Simulation summary

compound	space group	system	theory	remark	result
GeBiSbSe4	Cm	-	r²SCAN+rVV10	-	volume 26.7 Å³/atom
C14H18Ag2Cl4N2	C2/m	(001) biaxial strain, ε = -3%	HSE06+D3	-	volume 11.0 Å³/atom
MnNi2Ga	P4/mmm	-	LDA	-	orbital moment of the most magnetic element 0.027 μB
C2CuN2Se2	P2_1/c	fixed C2HgN2Se2 cell	r²SCAN	-	density of states within about 0.4 eV of the Fermi level 0.309 states/eV per atom; spin polarisation near the Fermi level -45.22 %; largest spin moment on one atom 0.330 μB
Fe6GaGe	P-6m2	-	PBEsol	-	lowest optical phonon at the zone centre (negative if imaginary) 137.6 cm⁻¹; reflectance at 589 nm 60.07 %; refractive index at 193 nm 1.824
Cd2HgSeTe2	Imm2	fixed Pb2HgSeTe2 cell	r²SCAN	-	mean distance to the nearest neighbour 2.844 Å; mean distance from the Cd site to its 6 nearest neighbours 3.151 Å
Co6InSb	P4/mmm	-	SCAN+rVV10	doubtful: it includes the strain energy of another functional's geometry	energy of formation 0.17 eV/atom
CoCuO4	I41md	at 8 GPa	MS0	doubtful: the run may have ended in a false, metastable or unconverged electronic or spin state	net moment 0.36 μB/atom
Sr2SnMg2Se5	I4mm	-	PBEsol	doubtful	mean electron mass 0.16 m_e
BaMgAu2As2	P-3m1	-	PET-OMat-S (machine-learned potential)	-	lowest optical phonon at the zone centre (negative if imaginary) 34.82 cm⁻¹
LiNbO3-type ZnGeO3	R3c	at 1.5 GPa	TPSSh	-	calculated band gap 3.03 eV
Hf7AlC2N2	Pmm2	+3% biaxial strain in the (001) plane	r²SCAN	-	longest distance from Al to its first shell of neighbours 2.078 Å; strain normal to the (001) plane -1.865 %